First-principles data

The $\mathrm{Co_{i}}$ defect in orthorhombic PbZrO$_3$ was studied in DFT (r2SCAN), where its effective volume of one added cobalt atom equals 24.2 Å3 and its ΔM$_{tot}$ of the cell on adding one Co atom equals 1 μ_B. Within r2SCAN, against HSE06's band edges, the $\mathrm{Co_{Sn}}$ defect in In$_4$Sn$_3$O$_{12}$ [P$\bar{1}$, No. 2] is found to have a donor transition level below the conduction band minimum of 1.48 eV, a defect acceptor level above the valence band edge of 2.12 eV and an ionisation energy of the defect's deepest level with respect to the closer band edge of 1.28 eV. Within DFT (r2SCAN), a (21$\bar{3}$0) slab of D019 Fe$_3$Sn is found to have an E$_{surf}$ of 1.38 J/m^2. Within r2SCAN+rVV10, a (001) slab of NiGa$_{15}$Bi$_8$P$_8$ [C2, No. 5] is found to have an E$_{surf}$ of 0.84 J/m^2. Pb$_7$CdGa$_{16}$Te$_{16}$Se$_{16}$ [C2, No. 5] was studied in DFT (PBEsol), where its shear modulus equals 16 GPa and its Young's modulus E equals 40 GPa. Within the study of adsorption in the RPA (on RPBE's orbitals and structures), a (111) slab of DyZrPd$_6$ [Fm$\bar{3}$m, No. 225] (sites: 2) is found to have an energy of on-top CO relative to the most favourable alternative site in the random-phase approximation of 0.26 eV. Within hybrid DFT (HSE06), Ca$_3$SbN [Pm$\bar{3}$m, No. 221] is found to have a calculated band-gap energy of 1.10 eV. Within DFT (r2SCAN), a (101) slab of Ag$_5$Se$_3$ [P$\bar{1}$, No. 2] is found to have an E$_{surf}$ of 0.28 J/m^2.